TaBi7H2 [C2/m, #12]; r2SCAN, intrinsic part, bands filled at 300 K; spin Hall conductivity in r2SCAN: 567 ħ/e S/cm; spin Hall conductivity in r2SCAN with the spin along its own flow: 299 ħ/e S/cm
CsScTe2 [R-3m, #166]; r2SCAN+rVV10; bulk modulus: 34 GPa